First-principles data

compound & space group & case & theory & remark & result \\
\hline
Y₃GeS₂ & C2/c, #15 & - & vdW-DF3-opt2 & - & average DOS within approximately ±0.4 eV of the Fermi level 0.284 states/eV per atom \\
Li2TlNbO4 & I-42m & - & SevenNet-l3i5 (machine-learned potential) & - & formation energy per atom -2.00 eV per atom \\
Co₂NiIn₃ & P4/mmm, #123 & - & PBEsol & - & magnetic moment per atom 0.19 μ_B/atom \\
Co4PdCu & Cm & - & PBEsol & - & average volume per atom 11.4 Å3/atom \\
In₂Se₃S₂ & Cm, #8 & - & r²SCAN+rVV10 & - & theoretical direct gap Eg,dir 1.302 eV \\
Sb4S3Se2Te & P3m1 & +1.5% uniaxial strain along [1-100], other dimensions held & rev-vdW-DF2 & - & total energy per atom referenced to zero strain 1.409 meV per atom; σ (uniaxial, tension positive) 1.121 GPa \\
Cd₂Mg₃S₃Se₂ & Imm2, #44 & +1.6% (010) biaxial strain & PBEsol & - & average volume per atom 25.2 Å3/atom \\
C₁₀H₆Br₂AgI₄N₂ & P1̄, #2 & at 2 GPa & HSE06+D3(BJ) & doubtful: the average over energy may be far from the value at the Fermi level itself, and can even change the other way & average DOS within approximately ±0.4 eV of the Fermi level 0.113 states/eV per atom \\
Ba₄SiCl₄ & C2/m, #12 & - & HSE06 & - & theoretical energy band gap 0.72 eV \\
MgPd₂ & Pnma, #62 & - & HISS & - & theoretical energy band gap 0.00 eV \\
Ca2ScFe3O8 & Cm & on the lattice of Ca2ScIn3O8 & HSE06 & - & magnetic moment per atom 1.07 μ_B/atom \\
RhPt₃Pd₂ & P4/mmm, #123 & - & MACE-MPA-0 (machine-learned potential) & - & formation energy per atom -0.03 eV per atom \\
CuNb₁₃O₃₃ & C2/m, #12 & - & HSE06 & - & theoretical energy band gap 2.08 eV \\
CuAuSn₈ & C222, #21 & +0.8% (010) biaxial strain & r2SCAN & doubtful & average DOS within approximately ±0.2 eV of the Fermi level 0.431 states/eV per atom \\
Cs₃Na₃Sb₂ & P3m1, #156 & - & PBE0 & - & theoretical energy band gap 1.22 eV \\
CuFeSb & P4/nmm & - & r2SCAN & - & formation energy per atom 0.05 eV per atom \\